Calculated properties

InGe<sub>3</sub>Te<sub>4</sub> (R-3m)
functional: r2SCAN
magnetization M: 0.0 μB per atom

Ti<sub>15</sub>Ga<sub>5</sub>Sn<sub>4</sub> (Cmcm)
functional: r2SCAN
remark: the magnetic order is undecided
magnetization M: 0.0 μB per atom